HSE06 gives monoclinic As2 Ca1 O8 Pt1 in C2/m (under biaxial strain of +2% in the (001) plane) a computed band gap of 3.18 eV.